{"compound": "K3NpSb3Se8", "space_group": "R-3m, rhombohedral", "method": "r2SCAN+rVV10", "normalized first moment of the occupied Sb 5s projected density of states about the VBM [eV]": -8.05, "5p orbital population per Sb atom (occupied states)": 2.3, "4p orbital population per Se atom (occupied states)": 4.7, "normalized first moment of the occupied Se 4p projected density of states about the VBM [eV]": -2.27}
{"compound": "Sc3Pd2Au2 intermetallic", "space_group": "C2/m, monoclinic", "method": "r2SCAN", "size of the Au NMR quadrupolar coupling CQ [MHz]": 128, "highest pure quadrupole resonance frequency of gold [MHz]": 69.0}
{"compound": "barium europium magnesium arsenide (BaEuMgAs2)", "space_group": "Cmc21, orthorhombic", "method": "r2SCAN+U", "Curie–Weiss temperature [K]": 3.6}
{"compound": "Y4PtTe3", "space_group": "Cmmm", "method": "r2SCAN+rVV10", "Pt-site Vzz [×10²¹ V/m²]": -29.0, "Pt quadrupolar asymmetry parameter ηQ": 0.41}
{"compound": "titanium gold nitride (Ti2AuN)", "space_group": "P63/mmc, hexagonal", "system": "197Au Mössbauer effect", "method": "r2SCAN", "quadrupole splitting (QS) at the Au site [mm/s]": -3.92, "Au-site Vzz [×10²¹ V/m²]": -37.0, "Au quadrupolar asymmetry parameter ηQ": 0.00}
{"compound": "C4H6AgN3", "space_group": "I-42d, tetragonal", "system": "vacancy on the nitrogen sublattice, site 8d at 0.02 0.25 0.12", "method": "r2SCAN+rVV10 with HSE06 band edges", "relaxation energy for hole capture in charge state -1 [eV]": 0.54}
{"compound": "indium tin sulfide (In4SnS4)", "space_group": "Pa-3, cubic", "system": "neutral vacancy on the indium sublattice, site 24d at 0.03 0.57 0.73, In-rich", "method": "r2SCAN+rVV10", "remark": "ends as Sn on In's site beside a vacancy of Sn", "E_form [eV]": 3.09}
{"compound": "MnGaSe3", "space_group": "Cmc21", "method": "r2SCAN+rVV10", "one-dimensional r.m.s. amplitude of vibration of manganese atoms at 298 K [Å]": 0.106, "one-dimensional r.m.s. amplitude of vibration of gallium atoms at 298 K [Å]": 0.112, "one-dimensional r.m.s. amplitude of vibration of selenium atoms at 298 K [Å]": 0.110}
{"compound": "C28H14Cl2N4", "space_group": "P-1, triclinic", "method": "r2SCAN+rVV10 shifted to the HSE06 gap", "n at 589 nm": 3.27}
{"compound": "manganese cobalt antimonide (Mn2CoSb)", "space_group": "Imm2, orthorhombic", "method": "r2SCAN", "Mn rms displacement from equilibrium along a, ⟨u_a²⟩^(1/2), at 298 K [Å]": 0.094, "rms vibrational amplitude of Mn in the b direction at 298 K [Å]": 0.092, "rms vibrational amplitude of manganese in the c direction at 298 K [Å]": 0.095, "Co rms displacement from equilibrium along a, ⟨u_a²⟩^(1/2), at 298 K [Å]": 0.164, "rms vibrational amplitude of Co in the b direction at 298 K [Å]": 0.098, "rms vibrational amplitude of cobalt in the c direction at 298 K [Å]": 0.102}
{"compound": "Mn5Co intermetallic", "space_group": "Cmmm, orthorhombic", "method": "r2SCAN", "universal anisotropy factor AU": 2.1}
{"compound": "FeGa", "space_group": "R-3m", "method": "r2SCAN+SOC", "magnetocrystalline anisotropy K [MJ/m³]": 0.12, "magnetocrystalline anisotropy energy [meV per magnetic atom]": 0.020, "anisotropy field [T]": 0.28, "κ (magnetic hardness)": 0.37, "theoretical (BH)_max [kJ/m³]": 171}
{"compound": "Pnma IrSi(101) on Fm-3m PbS(100)", "method": "r2SCAN+rVV10 with HSE06 band edges", "remark": "this method failed a lab check: a barrier's change between two metals on one substrate", "Schottky barrier to the conduction band [eV]": 0.10}
{"compound": "Nb2CrIr9 intermetallic", "space_group": "P4/mmm, tetragonal", "method": "r2SCAN+SOC", "m_orb(Nb) for M ∥ c [Bohr magnetons]": -0.010, "orbital moment of Nb for a-axis magnetisation [Bohr magnetons]": -0.013}
{"compound": "spinel ZnCr2Se4", "system": "neutral vacancy on the chromium sublattice, Cr-rich", "method": "r2SCAN", "formation energy before relaxation [eV]": 4.58}
{"compound": "RhIrPt intermetallic", "space_group": "P4/nmm, tetragonal", "method": "r2SCAN", "Rh-site Vzz [×10²¹ V/m²]": 0.11, "Ir-site Vzz [×10²¹ V/m²]": -1.34, "Ir quadrupolar asymmetry parameter ηQ": 0.00, "size of the Ir NMR quadrupolar coupling CQ [MHz]": 26.5, "highest pure quadrupole resonance frequency of iridium [MHz]": 13.2}